Computed values

In the lab, ZrO2 (Fm-3m) shows a band gap of 5.8 eV (cubic fluorite, indirect). With DFT (PBE), we obtain for cubic zirconia (Fm-3m) a theoretical bandgap energy of 3.39 eV. With Stillinger-Weber (force field), we obtain for CdZn4Se5 (R3m) (-1.5% biaxial strain in the (0001) plane, other dimensions held) a strain energy Es of 5.095 meV per atom and a mean in-plane stress σ∥ (positive = tensile) of -2.304 GPa. Calculations on PdNiSi2 (P4mm) with PET-OMat-S (machine-learned potential) yield an enthalpy of formation of -0.43 eV per atom. With DFT (PBEsol), we obtain for Mg2HgZnSe4 (P4mm) an enthalpy of formation of -0.72 eV per atom. Calculations on a sheet of Bi2Al2As3Br3 with r2SCAN+rVV10 (remark: doubtful) yield an IP of 5.44 eV. Calculations on Sr2TiRuO6 (P4/mmm) with DFT (PBE) yield an enthalpy of formation of -2.48 eV per atom. Calculations on HfSSe (P3m1) (+0.75% uniaxial strain along [1-100]) with PBE+D3(BJ) yield an average lateral strain of -0.130 %. In experiments on SiO2 (P3221), the shear modulus is 45 GPa (quartz) and the Young's modulus is 76 GPa (quartz, single crystal, whisker, along whisker axis). Calculations on alpha-quartz silica with DFT (PBE) yield a G_Hill of 42.21 GPa, a Young's modulus E in the Hill approximation of 87.41 GPa and an energy difference ΔE with respect to the P41212 phase of 7.68 meV per atom.